DFT results

According to DFT-HSE06, Si on Al's site next to a vacancy of N in wurtzite AlN (P63mc) (charge -1, spin 1/2, about Cs symmetry, nucleus: Al with 4 N at 1.89 to 1.91 Å, 3.33 Å from the atom with the most spin, mean of 2 alike) (remark: the isotropic part lacks core polarization) has a smallest-magnitude principal value of the ²⁷Al hyperfine tensor of 16.5 MHz, an intermediate-magnitude principal component of A(²⁷Al) of 16.7 MHz and a principal ²⁷Al hyperfine coupling of largest magnitude of 19.9 MHz.